Simulation summary

compound  space group  system  method  remark  result
Si (silicon)  Fd-3m  recoiling Si atom, 144-atom simulation box at 0 K, 4 bonded Si neighbours, knock-on along [0.84 -0.49 -1] at 15° to the direction towards one of them, Si atom 2.3 Å forward along the recoil axis and 0.6 Å off it  r²SCAN molecular dynamics  -  greatest kinetic energy of any other atom (after a recoil of 6.91 eV) 3.7 eV; greatest kinetic energy of any other atom (after a recoil of 8.29 eV) 4.5 eV; greatest kinetic energy of any other atom (after a recoil of 9.95 eV) 5.5 eV; greatest kinetic energy of any other atom (after a recoil of 11.9 eV) 6.8 eV; greatest kinetic energy of any other atom (after a recoil of 13.1 eV) 7.5 eV; greatest kinetic energy of any other atom (after a recoil of 14.3 eV) 8.3 eV
gaseous InMe2(CF3)  -  name: dimethyl(trifluoromethyl)indium  binary-encounter-Bethe (BEB) theory on Hartree-Fock orbitals with an ωB97M-V threshold  not checked against measurements  peak total electron-impact ionization cross section 13.6 Å²; electron energy at the peak of the ionization cross section 92 eV